Computed values

[HSE06] ErCsS2 (space group P63/mmc) (remark: not the ground state): calculated band gap = 0.00 eV
[PBEsol] moganite (SiO2) (space group C2/c): electron band mass = 0.50 m0 [observed: SiO2 (amorphous): electron mass 0.5 m_e (film, tunnelling effective mass, thermally grown thin oxide, Fowler-Nordheim tunnelling)]